When a 3-atom W cluster on monolayer 1T-HfS2 (lowest flat-lying form) is calculated with r2SCAN+rVV10, the minimum W–W distance within the cluster is 2.49 Å, the min. distance to a surface sulfur atom is 2.36 Å, the overall charge state of the cluster from Bader charge analysis is 1.69 e, the net Hirshfeld spin moment of the cluster is 0.0 μ_B and the cluster–support adhesion energy, E<sub>adh</sub> (gas-phase cluster fixed in the adsorbed geometry as reference, positive for binding) is 6.43 eV.

When the B-N pair (B<sub>Si</sub>–N<sub>Si</sub>) in diamond cubic elemental silicon [Fd-3m] (charge -1, spin 1/2, about C3v symmetry, nucleus: N with 3 Si at 1.83 to 1.84 Å, part of the defect, 3.48 Å from the atom with the most spin) is calculated with HSE (remark: sensitive to the k-mesh), the ¹⁴N principal hyperfine coupling constant (smallest in magnitude) is 27.0 MHz, the intermediate-magnitude principal value of the ¹⁴N hyperfine tensor is 27.0 MHz, the largest-magnitude principal component of the nitrogen-14 hyperfine interaction is 27.8 MHz and the core polarisation term of the ¹⁴N isotropic HFCC is 0.48 MHz.

We ran HSE on V_N near the Si<sub>3</sub>N<sub>4</sub>/Al<sub>0.25</sub>Ga<sub>0.75</sub>N interface on the polar faces of Al<sub>0.25</sub>Ga<sub>0.75</sub>N (3.3-Å depth in Al<sub>0.25</sub>Ga<sub>0.75</sub>N relative to interface 2, (000-1) (N-polar) Al<sub>0.25</sub>Ga<sub>0.75</sub>N face adjoining Si<sub>3</sub>N<sub>4</sub>, bonded to 1 Al plus 3 Ga atoms) (remark: one site in one model; a metastable level; this method missed its lab check; includes rebonding) and found that its vertical CTL from q = 0 to q = -1 with respect to the Al<sub>0.25</sub>Ga<sub>0.75</sub>N VBM is 4.17 eV, its reorganisation energy released in charge state -1 after vertical charge transition from 0 is 1.61 eV, its vertical CTL from q = -1 to q = 0 with respect to the Al<sub>0.25</sub>Ga<sub>0.75</sub>N VBM is 1.42 eV, its reorganisation energy released in charge state 0 after vertical charge transition from -1 is 1.13 eV and its ΔQ (0/-1) is 8.9 amu^½ Å.

When wurtzite AlN with Ga on 16.7% of the cation sites and Lu on 16.7% of the cation sites (stress-free, one quasi-random Al32Ga8Lu8N48 cell) is calculated with r²SCAN (remark: the same calculation in r2SCAN+rVV10 missed its lab check), the thickness-mode electromechanical coupling coefficient kt² is 8.6 %.

When Li in an interstitial position in α-quartz silicon(IV) oxide [P3<sub>2</sub>21] (charge 0, spin 1/2, about C1 symmetry, nucleus: Li with 4 O at 1.82 to 2.03 Å and 1 Si at 2.58 Å, part of the defect, 2.68 Å from the atom with the most spin) is calculated with DD-PBE0 on HSE06 geometries (remark: this charge is never the stable one; its structure isn't quite that of the measured centre), the ⁷Li Fermi contact coupling A<sub>iso</sub> is 2.22 MHz, the axial component b of the ⁷Li hyperfine tensor (A∥ = A<sub>iso</sub> + 2b) is 0.88 MHz, the ⁷Li quadrupole coupling constant (QCC) is -0.12 MHz and the ∫(ρ↑ − ρ↓) dV over the atom's Voronoi cell is 0.005 electrons.

When the gas-phase reaction Al(iPr-amd)I2 → Al(CH3)I2 + CH3CH(CH3)NCNCH(CH3)CH3 (iPr-amd: N,N'-diisopropylacetamidinate) is calculated with PBE0-D3(BJ) (remark: a bond opens before this saddle, over an unknown barrier), the magnitude of the imaginary frequency at the transition state is 432 cm-1, the length of the breaking C-C bond at the TS is 2.06 Å, the length of the breaking Al-N bond in the transition state is 1.833 Å and the transition-state Al–C distance for the bond being formed is 2.082 Å.

We ran HSE on H in an interstitial position in monoclinic zirconium(IV) oxide (charge 0, spin 1/2, about C1 symmetry, nucleus: Zr with 7 O at 2.13 to 2.26 Å and 1 H at 2.36 Å, with the most spin) (remark: not checked against measurements; this charge is never the stable one) and found that its quadrupolar coupling constant of ⁹¹Zr is -13.7 MHz and its η<sub>EFG</sub> is 0.67.

When an O atom (bonded to 2 Ga and 1 Zn; to 2 Ga and 2 Zn without the defect; 2.53 Å from the defect) at an O vacancy holding two H (charge 0; as two H on metals; the missing O was bonded to 1 In, 1 Ga and 2 Zn; nearest metals Ga at 1.8 Å, Zn at 1.8 Å, Zn at 2.5 Å, In at 2.9 Å and Zn at 3.5 Å) in amorphous In-Ga-Zn oxide (In:Ga:Zn = 1:3:6) is calculated with HSE06 on r2SCAN geometries (remark: such values missed their lab check; a learned potential made the glass; includes a lasting rearrangement of the glass), the ¹⁷O quadrupolar coupling constant C_Q is 4.75 MHz.

We ran harmonic transition-state theory on rev-vdW-DF2 on the dissociation step *CH<sub>2</sub>CCH → *CH<sub>2</sub>C + *CH on the (111) facet of Ir (remark: this method missed its lab check on barriers) and found that its decadic logarithm of the forward rate coefficient in s⁻¹ at 200 °C is 4.8, its decadic logarithm of the forward rate coefficient in s⁻¹ at 300 °C is 6.3, its decadic logarithm of the forward rate coefficient in s⁻¹ at 400 °C is 7.3 and its log10 of the reverse rate coefficient in s⁻¹ per surface site at 300 °C, for unit coverages of the reacting species is 0.3.

When a freestanding (10-10)-oriented film of wurtzite ZnO (P63mc, 6 cation layers thick) (2×1 in-plane cell, 1 excess O bonded as peroxide on each of the two surfaces per 34 Å²) is calculated with PBEsol on r2SCAN+rVV10 geometries (remark: not checked against measurements), the E<sub>surf</sub> (mean of both faces, relative to the crystal and free O2 at 0 K) is 1.44 J m⁻², the total energy referenced to the bulk P63mc wurtzite crystal and isolated O<sub>2</sub> molecules (T = 0 K) is 251.6 meV per cation, the energy of the peroxide-bearing film minus that of the bare film and the O<sub>2</sub> consumed, per added O is 0.923 eV and the magnitude of the vacuum potential step across the slab is 0.00 eV.

When oxygen interstitial (O_i) in a-In-Ga-Zn-O with In:Ga:Zn = 2:3:1 (site forming a peroxide O–O dimer in charge state 0, first O bound to In (2.10, 2.13 Å), second to Ga (1.91 Å) and In (2.33 Å), Fermi energy at the conduction band edge, with respect to ½O<sub>2</sub>) is calculated with HSE06 (relaxed in HSE06) (remark: a learned potential made the glass; not checked against measurements, and a related check on crystals missed; one site in one model), the defect formation energy, q = 0 is 1.06 eV and the defect formation energy, q = -2 is -1.04 eV.

We ran LDA on Gd-substituted polar orthorhombic HfO<sub>2</sub> with Gd on 6.25% of cation sites and 1.56% of the O sites vacant to compensate it (stress-free, single Hf<sub>30</sub>Gd<sub>2</sub>O<sub>63</sub> special quasirandom structure, collective polarization reversal through the nonpolar tetragonal intermediate) (remark: the same calculation in r2SCAN+rVV10 missed its lab check; the tetragonal structure is distorted; real films switch at far lower fields) and found that its E<sub>c</sub> (intrinsic, max. path slope, forward) is 15.2 MV/cm and its theoretical intrinsic coercivity from the steepest slope of the polarization-reversal path, backward is 11.4 MV/cm.

We ran LAK on r2SCAN geometries on an O atom (bonded to 1 In and 3 Zn; 3.41 Å from the defect) at an O vacancy (charge +2; the missing O was bonded to 4 Zn; nearest metals Zn at 2.4 Å, Zn at 2.5 Å, Zn at 2.6 Å, Zn at 2.6 Å and Zn at 3.3 Å) in amorphous In-Zn-O with In:Zn = 1:3 (remark: such values missed their lab check; a learned potential made the glass; includes a lasting rearrangement of the glass) and found that its ¹⁷O quadrupolar coupling constant C_Q is 2.68 MHz.

We ran transition-state theory on r2SCAN+rVV10 (no better than guessing on published processes) on the initial uptake of (cyclopentadienyl)tris(dimethylamido)hafnium after the inhibitor acetylacetone (enol) (100 Pa; a layer with a one-molecule gap in each cell wherever it stays) on bare W(110) versus amorphous SiO2 with 4.1 OH per nm² (precursor at 10 Pa) (remark: this method missed its lab check on sticking probabilities; first steps on ideal surfaces, not a film's selectivity; one patch of a glass that a learned potential made; the slab has a lower form; this approach missed its lab check on selectivity; uptake on W(110) may be too high) and found that its log10 of the uptake selectivity for W(110) over SiO<sub>2</sub> (ratio of rates) at 150 °C is 0.0, its log10 of the uptake selectivity for W(110) over SiO<sub>2</sub> (ratio of rates) at 250 °C is -0.4 and its log10 of the uptake selectivity for W(110) over SiO<sub>2</sub> (ratio of rates) at 350 °C is -1.9.

When an O atom (bonded to 1 In, 1 Ga and 1 Zn; 1.65 Å from the defect) at interstitial H (charge +1; as a hydroxyl; nearest metals Ga at 2.4 Å, In at 2.7 Å, In at 2.7 Å, Ga at 3.0 Å and Zn at 3.3 Å) in amorphous indium gallium zinc oxide with an atomic ratio of In:Ga:Zn = 1:3:2 is calculated with r²SCAN (remark: such values missed their lab check; a learned potential made the glass), the ¹⁷O quadrupolar coupling constant C_Q is -3.09 MHz and the quadrupolar asymmetry is 0.73.

We ran r2SCAN+rVV10 on Hf<sub>0.5</sub>Zr<sub>0.5</sub>O<sub>2</sub> with the monoclinic P21/c structure, B acceptors on 6.25% of the cation sublattice, O-site vacancies (1.56%) providing charge compensation (zero external stress, random alloy modelled by one Hf<sub>15</sub>Zr<sub>15</sub>B<sub>2</sub>O<sub>63</sub> SQS) and found that its average Bader charge of B is 2.42 e, its average Bader charge of Hf is 2.72 e, its average Bader charge of Zr is 2.68 e and its average Bader charge of O is -1.36 e.

When polar orthorhombic (Pca21) HfO<sub>2</sub> with Ce on 6.25% of the cation sites (polar-phase (001) in-plane lattice, ε<sub>∥</sub> = -3%, this phase in its lowest-energy epitaxial orientation, single quasirandom Hf<sub>30</sub>Ce<sub>2</sub>O<sub>64</sub> supercell) is calculated with HSE06 on r2SCAN+rVV10 geometries (remark: not checked against measurements), the highest occupied level relative to that of the polar Pca2_1 film, aligned at the anions is -0.09 eV and the conduction band minimum relative to that of the polar Pca21 film (aligned at the anions) is -0.14 eV.

When antipolar orthorhombic (Pbca) HfO2 with Pb on 6.25% of the cation sites and compensating vacancies on 3.12% of the O sites (stress-free, one quasi-random Hf30Pb2O62 cell) is calculated with HSE06 on r2SCAN+rVV10 geometries (remark: not checked against measurements), the highest occupied energy level vs. that of the polar Pca2_1 polymorph, aligned on the anions is -0.03 eV and the CBM relative to the polar Pca21 phase's CBM, anion-aligned is 0.07 eV.

When a Zn atom (bonded to 5 O at 1.92 to 2.11 Å) in amorphous In-Zn-O with In:Zn = 2:1 (undefected host, quenched structure no. 1) is calculated with r²SCAN (remark: such values missed their lab check; a learned potential made the glass), the C_Q (e²qQ/h) of ⁶⁷Zn is -5.5 MHz and the quadrupolar asymmetry is 0.40.

We ran HISS on V_O with added Cl near the a-Al<sub>2</sub>O<sub>3</sub>/a-InGaZnO<sub>4</sub> interface (1.5 Å into the a-InGaZnO<sub>4</sub> from interface 1) (remark: one site in one model; a nearby site is lower; a lower state of another sort isn't counted; a lower structure may be missing; not checked against measurements) and found that its binding energy of Cl relative to a free Cl atom (positive if bound), Fermi level at the VBM of amorphous InGaZnO<sub>4</sub> is 0.67 eV and its binding energy of Cl relative to a free Cl atom (positive if bound), Fermi level at midgap of amorphous InGaZnO<sub>4</sub> is 2.44 eV.

When the reaction Si-O + NH3 → Si-NH2 + H-O of one molecule with one Si-O bond in amorphous SiOCN with 11% H (modelled as Si40O40N18C10H14) (at one 1.68 Å bond picked for a low transition state, with the attacked Si bonded to 2 O, 1 N and 1 C, and the leaving O to 2 Si at an angle of 153° to the bond) is calculated with r2SCAN+rVV10 (remark: this method missed its lab check on reaction energies; the glass is a bond-switching model), the reaction free energy (25 °C, 1 bar of each gas) is 0.20 eV, the reaction free energy (400 °C, 1 bar of each gas) is 0.78 eV and the reaction free energy (900 °C, 1 bar of each gas) is 1.50 eV.

When the reaction O-H* + GaCl3 → O-GaCl2* + HCl on amorphous Al2O3 with 7.2 OH per nm² (1.11 nm² cell, gas at 10 Pa) is calculated with transition-state theory on ωB97M-V//r2SCAN+rVV10 (remark: r2SCAN+rVV10 missed its lab check on sticking probabilities; includes a surface proton's move; one patch of a glass that a learned potential made; other bonds change too; the saddle covers only part of the step; the slab has a lower form; with estimated vibrations), the log₁₀ of the net reaction rate per surface site (s⁻¹) at 150 °C, side reactions ignored is -4.6, the log₁₀ of the net reaction rate per surface site (s⁻¹) at 250 °C, side reactions ignored is -1.5, the log₁₀ of the net reaction rate per surface site (s⁻¹) at 350 °C, side reactions ignored is 0.7 and the log₁₀ of the net reaction rate per surface site (s⁻¹) at 450 °C, side reactions ignored is 2.2.

We ran r²SCAN on substitutional Mn in bcc columbium (remark: the same calculation in PBEsol missed its lab check) and found that its isotropic elastic dipole (positive for lattice expansion) is -4.1 eV.

When a vacant N site near the interface of SiO<sub>2</sub> on Si<sub>3</sub>N<sub>4</sub> (6.2 Å deep in the a-Si<sub>3</sub>N<sub>4</sub> layer measured from interface 2, bonded to 3 Si) is calculated with HSE (remark: one site in one model; one charge is only metastable; the glass itself may hold the carrier; not converged with the cell's size; this method missed its lab check), the thermodynamic transition level ε(-3/-4) relative to the valence band maximum of amorphous Si<sub>3</sub>N<sub>4</sub> is 4.45 eV, the trap depth below the conduction band of amorphous Si<sub>3</sub>N<sub>4</sub>, -3/-4 transition is -0.01 eV, the thermodynamic transition level ε(-3/-4) relative to the valence band maximum of amorphous SiO<sub>2</sub> is 6.79 eV and the trap depth below the conduction band of amorphous SiO<sub>2</sub>, -3/-4 transition is 0.68 eV.